r2SCAN+rVV10 predicts that initially bare Ir(100), after adsorbing 3.4 F per nm² (1.18 nm² cell) (remark: from a provisional projection) has a mean ICOHP in the starting surface of the iridium–iridium back bonds that remain intact, surface Ir subsequently bonded to 1 added F of -1.62 eV and a bond-averaged ICOHP for intact back bonds from surface Ir with 1 added F to neighboring Ir, after modification of -1.50 eV.